Simulation summary

Task: estimate the DFT (r2SCAN) result for monoclinic Li4O(O2) in Pm.
Answer: crystal density 2.21 g/cc, formation energy with respect to competing phases 25 meV per atom and E_coh per atom 3.82 eV atom⁻¹

Task: estimate the DFT (r2SCAN) result for cubic TiMn2 in Fd-3m (spin-unpolarized).
Answer: crystal density 7.05 g/cc, E_coh per atom 3.67 eV atom⁻¹ and DOS(EF) 1.672 per eV per atom

Q: What does r²SCAN+rVV10 give for rhombohedral K4Cr4Te7Se in R3m?
A: The crystal density is 4.98 g/cc, the formation energy with respect to competing phases is 79 meV per atom and the E_coh per atom is 3.20 eV atom⁻¹.

Q: What does r²SCAN+U+rVV10 give for CrSb2O7 in C2/c?
A: The crystal density is 6.26 g/cc and the DOS(EF) is 0.112 per eV per atom.

Q: What does DFT (r2SCAN) give for trigonal LaHfFe2 in P3m1?
A: The crystal density is 8.40 g/cc, the formation energy with respect to competing phases is 279 meV per atom, the E_coh per atom is 4.82 eV atom⁻¹ and the DOS(EF) is 0.78 per eV per atom.

Task: estimate the DFT (r2SCAN) result for orthorhombic BaY3InSi2 in Pmmn.
Answer: crystal density 4.78 g/cc, formation energy with respect to competing phases 46 meV per atom, E_coh per atom 4.43 eV atom⁻¹ and DOS(EF) 0.44 per eV per atom

Task: estimate the DFT (r2SCAN) result for monoclinic La3CuO5 in C2/m.
Answer: crystal density 6.13 g/cc, formation energy with respect to competing phases 35 meV per atom and E_coh per atom 6.45 eV atom⁻¹

Q: What does r²SCAN+U give for orthorhombic CuO in Pbam?
A: The crystal density is 6.37 g/cc and the formation energy with respect to competing phases is 32 meV per atom.
When CuO (tenorite, C2/c) is measured, the density is 6.5 g/cm³ (mineral specific gravity).

Q: What does DFT (r2SCAN) give for PtIn2 in Fm-3m?
A: The crystal density is 10.73 g/cc, the formation energy with respect to competing phases is -50 meV per atom and the DOS(EF) is 0.37 per eV per atom.
Experimentally, PtIn2 (Fm-3m) has a density of 10.94 g/cm³ (damiaoite).

Q: What does DFT (r2SCAN) give for orthorhombic ZrNbSi2 in Pmc21?
A: The crystal density is 6.07 g/cc, the formation energy with respect to competing phases is 97 meV per atom, the E_coh per atom is 6.13 eV atom⁻¹ and the DOS(EF) is 0.45 per eV per atom.

Task: estimate the DFT (r2SCAN) result for B2 CoAl.
Answer: crystal density 6.27 g/cc, E_coh per atom 4.70 eV atom⁻¹ and DOS(EF) 0.182 per eV per atom
Measurements on it find a density of 6.14 g/cm³ (B2, from lattice parameters).

Q: What does DFT (r2SCAN) give for triclinic K2Co2Si2O7(O2) in P-1?
A: The crystal density is 2.89 g/cc and the E_coh per atom is 5.02 eV atom⁻¹.

Task: estimate the r²SCAN+rVV10 result for monoclinic MoF6·H2O in C2.
Answer: crystal density 3.11 g/cc, formation energy with respect to competing phases 65 meV per atom and E_coh per atom 4.07 eV atom⁻¹

Q: What does r²SCAN+rVV10 give for monoclinic PtZrIrS5 in Pm?
A: The crystal density is 6.80 g/cc, the formation energy with respect to competing phases is 66 meV per atom, the E_coh per atom is 5.32 eV atom⁻¹ and the DOS(EF) is 0.08 per eV per atom.

Q: What does DFT (r2SCAN) give for triclinic SrRuO5 in P-1?
A: The crystal density is 4.10 g/cc, the formation energy with respect to competing phases is 19 meV per atom and the E_coh per atom is 4.72 eV atom⁻¹.

Q: What does r²SCAN+rVV10 give for orthorhombic La2ZnNiS6 in P212121?
A: The crystal density is 4.76 g/cc, the formation energy with respect to competing phases is 80 meV per atom and the E_coh per atom is 4.88 eV atom⁻¹.